DFT results

We ran LAK on r²SCAN geometries on an O atom (bonded to 1 In and 2 Ga; 2.60 Å from the defect) at an O vacancy holding one H (charge +1; as H on metal; the missing O was bonded to 1 In and 2 Ga; nearest metals In at 2.0 Å, Ga at 2.7 Å, Ga at 2.9 Å, Zn at 3.2 Å and Zn at 3.3 Å) in a-InGaZnO4 at a low density of 4.75 g/cm³ (remark: such values missed their lab check; a learned potential made the glass; includes a lasting rearrangement of the glass) and found that its electric quadrupole coupling constant C_Q of the O-17 nucleus is 5.15 MHz.